crystal & symmetry & theory & result \\
\hline
La₂MoC₂ & Pnma & DFT-r2SCAN & bare plasma frequency ω_pl 2.46 eV; square root of the mean-square Fermi velocity 3.04 ×10⁵ m/s; ρ_0 × λ 27.2 ×10⁻¹⁶ Ω m²; ħω_p,min 2.05 eV; largest principal plasma frequency 2.68 eV; ρ × λ (best axis) 22.5 ×10⁻¹⁶ Ω m² \\
CaMg₁₁Ag & C2/m & DFT-r2SCAN & bare plasma frequency ω_pl 5.14 eV; square root of the mean-square Fermi velocity 7.21 ×10⁵ m/s; ρ_0 × λ 14.4 ×10⁻¹⁶ Ω m²; ħω_p,min 5.02 eV; largest principal plasma frequency 5.38 eV; ρ × λ (best axis) 13.8 ×10⁻¹⁶ Ω m² \\
RhAuZn₆ & Fmmm & DFT-r2SCAN & bare plasma frequency ω_pl 6.61 eV; square root of the mean-square Fermi velocity 8.71 ×10⁵ m/s; ρ_0 × λ 10.3 ×10⁻¹⁶ Ω m²; ħω_p,min 5.75 eV; largest principal plasma frequency 7.12 eV; ρ × λ (best axis) 8.69 ×10⁻¹⁶ Ω m² \\
NiSn₂Te₂F₂ & P4̄m2 & DFT-r2SCAN & bare plasma frequency ω_pl 3.56 eV; square root of the mean-square Fermi velocity 4.73 ×10⁵ m/s; ρ_0 × λ 19.5 ×10⁻¹⁶ Ω m²; ħω_p,min 0.45 eV; largest principal plasma frequency 4.35 eV; ρ × λ (best axis) 13.1 ×10⁻¹⁶ Ω m² \\
Sc₃BiAsO & P2₁/m & DFT-r2SCAN & bare plasma frequency ω_pl 2.06 eV; square root of the mean-square Fermi velocity 2.94 ×10⁵ m/s; ρ_0 × λ 36.5 ×10⁻¹⁶ Ω m²; ħω_p,min 1.42 eV; largest principal plasma frequency 2.46 eV; ρ × λ (best axis) 27.0 ×10⁻¹⁶ Ω m² \\
CaFeRuSi2 & I-4m2 & DFT-r2SCAN & bare plasma frequency ω_pl 3.82 eV; square root of the mean-square Fermi velocity 4.86 ×10⁵ m/s; ρ_0 × λ 17.2 ×10⁻¹⁶ Ω m²; ħω_p,min 3.59 eV; largest principal plasma frequency 3.93 eV; ρ × λ (best axis) 15.1 ×10⁻¹⁶ Ω m² \\
Pd₃CuAl₂ & P4/mmm & DFT-r2SCAN & bare plasma frequency ω_pl 6.82 eV; square root of the mean-square Fermi velocity 8.53 ×10⁵ m/s; ρ_0 × λ 9.38 ×10⁻¹⁶ Ω m²; ħω_p,min 6.65 eV; largest principal plasma frequency 6.90 eV; ρ × λ (best axis) 9.19 ×10⁻¹⁶ Ω m² \\
LaAg2GaAl & P4/nmm & DFT-r2SCAN & bare plasma frequency ω_pl 4.72 eV; square root of the mean-square Fermi velocity 5.38 ×10⁵ m/s; ρ_0 × λ 12.8 ×10⁻¹⁶ Ω m²; ħω_p,min 3.58 eV; largest principal plasma frequency 5.20 eV; ρ × λ (best axis) 10.8 ×10⁻¹⁶ Ω m² \\
Ta₂Nb₅V & I4/mmm & DFT-r2SCAN & bare plasma frequency ω_pl 4.70 eV; square root of the mean-square Fermi velocity 3.43 ×10⁵ m/s; ρ_0 × λ 8.62 ×10⁻¹⁶ Ω m²; ħω_p,min 4.47 eV; largest principal plasma frequency 5.14 eV; ρ × λ (best axis) 7.51 ×10⁻¹⁶ Ω m² \\
MgIn₃Sn & P2₁/c & DFT-r2SCAN & bare plasma frequency ω_pl 4.92 eV; square root of the mean-square Fermi velocity 7.76 ×10⁵ m/s; ρ_0 × λ 17.0 ×10⁻¹⁶ Ω m²; ħω_p,min 4.45 eV; largest principal plasma frequency 5.61 eV; ρ × λ (best axis) 13.8 ×10⁻¹⁶ Ω m² \\
Ni₂SiP & Pbca & DFT-r2SCAN & bare plasma frequency ω_pl 3.29 eV; square root of the mean-square Fermi velocity 3.73 ×10⁵ m/s; ρ_0 × λ 18.9 ×10⁻¹⁶ Ω m²; ħω_p,min 2.72 eV; largest principal plasma frequency 3.75 eV; ρ × λ (best axis) 14.7 ×10⁻¹⁶ Ω m² \\
pentlandite-type Co₈PdS₈ & - & DFT-r2SCAN & bare plasma frequency ω_pl 2.22 eV; square root of the mean-square Fermi velocity 2.61 ×10⁵ m/s; ρ_0 × λ 26.9 ×10⁻¹⁶ Ω m² \\
Sr2Cu4Ga3Sn & P-4m2 & DFT-r2SCAN & bare plasma frequency ω_pl 4.92 eV; square root of the mean-square Fermi velocity 6.56 ×10⁵ m/s; ρ_0 × λ 14.3 ×10⁻¹⁶ Ω m²; ħω_p,min 2.22 eV; largest principal plasma frequency 5.81 eV; ρ × λ (best axis) 10.3 ×10⁻¹⁶ Ω m² \\
RhPdGe2 & Pmc21 & DFT-r2SCAN & bare plasma frequency ω_pl 3.63 eV; square root of the mean-square Fermi velocity 4.97 ×10⁵ m/s; ρ_0 × λ 21.8 ×10⁻¹⁶ Ω m²; ħω_p,min 2.43 eV; largest principal plasma frequency 4.87 eV; ρ × λ (best axis) 14.0 ×10⁻¹⁶ Ω m² \\
Ca₂AgAl₃ & P6₃/mmc & DFT-r2SCAN & bare plasma frequency ω_pl 3.36 eV; square root of the mean-square Fermi velocity 5.33 ×10⁵ m/s; ρ_0 × λ 25.0 ×10⁻¹⁶ Ω m²; ħω_p,min 2.87 eV; largest principal plasma frequency 3.58 eV; ρ × λ (best axis) 23.6 ×10⁻¹⁶ Ω m² \\
CoPtCuGa & F4̄3m & DFT-r2SCAN & bare plasma frequency ω_pl 5.47 eV; square root of the mean-square Fermi velocity 6.88 ×10⁵ m/s; ρ_0 × λ 11.7 ×10⁻¹⁶ Ω m² \\
Y₃PtGa₃Ge₂ & P6̄2m & DFT-r2SCAN & bare plasma frequency ω_pl 3.36 eV; square root of the mean-square Fermi velocity 4.82 ×10⁵ m/s; ρ_0 × λ 22.5 ×10⁻¹⁶ Ω m²; ħω_p,min 3.30 eV; largest principal plasma frequency 3.40 eV; ρ × λ (best axis) 21.1 ×10⁻¹⁶ Ω m² \\
CaAuIn2 & Cmcm & DFT-r2SCAN & bare plasma frequency ω_pl 4.53 eV; square root of the mean-square Fermi velocity 8.10 ×10⁵ m/s; ρ_0 × λ 20.8 ×10⁻¹⁶ Ω m²; ħω_p,min 4.11 eV; largest principal plasma frequency 5.04 eV; ρ × λ (best axis) 17.0 ×10⁻¹⁶ Ω m² \\
HfNbSn & P4/nmm & DFT-r2SCAN & bare plasma frequency ω_pl 4.04 eV; square root of the mean-square Fermi velocity 5.51 ×10⁵ m/s; ρ_0 × λ 18.3 ×10⁻¹⁶ Ω m²; ħω_p,min 2.91 eV; largest principal plasma frequency 4.50 eV; ρ × λ (best axis) 15.8 ×10⁻¹⁶ Ω m² \\
Ti₅TaIn₄ & P4/mmm & DFT-r2SCAN & bare plasma frequency ω_pl 2.46 eV; square root of the mean-square Fermi velocity 2.63 ×10⁵ m/s; ρ_0 × λ 24.4 ×10⁻¹⁶ Ω m²; ħω_p,min 1.63 eV; largest principal plasma frequency 2.78 eV; ρ × λ (best axis) 19.7 ×10⁻¹⁶ Ω m² \\
ZrMn₂ & P6₃/mmc & DFT-r2SCAN & bare plasma frequency ω_pl 1.78 eV; square root of the mean-square Fermi velocity 2.11 ×10⁵ m/s; ρ_0 × λ 35.1 ×10⁻¹⁶ Ω m²; ħω_p,min 1.66 eV; largest principal plasma frequency 1.99 eV; ρ × λ (best axis) 29.0 ×10⁻¹⁶ Ω m² \\
MnFeAlB₂ & Amm2 & DFT-r2SCAN & bare plasma frequency ω_pl 2.47 eV; square root of the mean-square Fermi velocity 3.00 ×10⁵ m/s; ρ_0 × λ 25.7 ×10⁻¹⁶ Ω m²; ħω_p,min 2.05 eV; largest principal plasma frequency 2.80 eV; ρ × λ (best axis) 20.3 ×10⁻¹⁶ Ω m² \\
NiRu₂Ir₂ & C2/c & DFT-r2SCAN & bare plasma frequency ω_pl 3.59 eV; square root of the mean-square Fermi velocity 2.50 ×10⁵ m/s; ρ_0 × λ 10.8 ×10⁻¹⁶ Ω m²; ħω_p,min 3.26 eV; largest principal plasma frequency 4.00 eV; ρ × λ (best axis) 9.09 ×10⁻¹⁶ Ω m² \\
Li3Tl & Fm-3m & DFT-r2SCAN & bare plasma frequency ω_pl 6.76 eV; square root of the mean-square Fermi velocity 9.42 ×10⁵ m/s; ρ_0 × λ 10.3 ×10⁻¹⁶ Ω m² \\
Ca₂Pd₃Sn₂ & R3m & DFT-r2SCAN & bare plasma frequency ω_pl 4.38 eV; square root of the mean-square Fermi velocity 5.07 ×10⁵ m/s; ρ_0 × λ 14.7 ×10⁻¹⁶ Ω m²; ħω_p,min 4.06 eV; largest principal plasma frequency 4.53 eV; ρ × λ (best axis) 14.1 ×10⁻¹⁶ Ω m² \\
La₂RhAuGa & P2₁/m & DFT-r2SCAN & bare plasma frequency ω_pl 2.93 eV; square root of the mean-square Fermi velocity 3.24 ×10⁵ m/s; ρ_0 × λ 20.0 ×10⁻¹⁶ Ω m²; ħω_p,min 2.42 eV; largest principal plasma frequency 3.35 eV; ρ × λ (best axis) 16.3 ×10⁻¹⁶ Ω m² \\
Sr3In8Sn3 & Immm & DFT-r2SCAN & bare plasma frequency ω_pl 3.64 eV; square root of the mean-square Fermi velocity 6.74 ×10⁵ m/s; ρ_0 × λ 26.8 ×10⁻¹⁶ Ω m²; ħω_p,min 3.13 eV; largest principal plasma frequency 4.15 eV; ρ × λ (best axis) 21.4 ×10⁻¹⁶ Ω m² \\
Sr₁₀As₄O₃ & I4/mmm & r2SCAN+rVV10 & bare plasma frequency ω_pl 2.41 eV; square root of the mean-square Fermi velocity 3.88 ×10⁵ m/s; ρ_0 × λ 34.8 ×10⁻¹⁶ Ω m²; ħω_p,min 1.25 eV; largest principal plasma frequency 2.82 eV; ρ × λ (best axis) 25.7 ×10⁻¹⁶ Ω m² \\
Y₆SbS₄ & Cmcm & DFT-r2SCAN & bare plasma frequency ω_pl 2.24 eV; square root of the mean-square Fermi velocity 2.91 ×10⁵ m/s; ρ_0 × λ 31.6 ×10⁻¹⁶ Ω m²; ħω_p,min 2.07 eV; largest principal plasma frequency 2.43 eV; ρ × λ (best axis) 26.0 ×10⁻¹⁶ Ω m² \\
Sr₂AuZn₃Ge₄ & P4̄m2 & DFT-r2SCAN & bare plasma frequency ω_pl 4.10 eV; square root of the mean-square Fermi velocity 6.80 ×10⁵ m/s; ρ_0 × λ 22.1 ×10⁻¹⁶ Ω m²; ħω_p,min 3.44 eV; largest principal plasma frequency 4.39 eV; ρ × λ (best axis) 20.0 ×10⁻¹⁶ Ω m² \\
La₂Ir₂AsPO₂ & P4mm & DFT-r2SCAN & bare plasma frequency ω_pl 3.18 eV; square root of the mean-square Fermi velocity 5.01 ×10⁵ m/s; ρ_0 × λ 24.6 ×10⁻¹⁶ Ω m²; ħω_p,min 0.67 eV; largest principal plasma frequency 3.86 eV; ρ × λ (best axis) 16.7 ×10⁻¹⁶ Ω m² \\
Sr₅Rh₁₉P₁₂ & P6̄2m & DFT-r2SCAN & bare plasma frequency ω_pl 1.44 eV; square root of the mean-square Fermi velocity 1.37 ×10⁵ m/s; ρ_0 × λ 38.8 ×10⁻¹⁶ Ω m²; ħω_p,min 1.01 eV; largest principal plasma frequency 2.05 eV; ρ × λ (best axis) 20.3 ×10⁻¹⁶ Ω m² \\